First-principles data

- Hf2Ti2C3 [C2/m, monoclinic], neutral Hf vacancy defect, Hf-rich growth conditions: DFT (r2SCAN) (remark: ends as Ti on Hf's site beside a vacancy of Ti) change in total magnetic moment 0.0 Bohr magnetons
- Mn2VGa [Fm-3m], neutral Ga vacancy, Ga-rich: DFT (r2SCAN) (remark: ends as V on Ga's site beside a vacancy of V) change in total magnetic moment 0.2 Bohr magnetons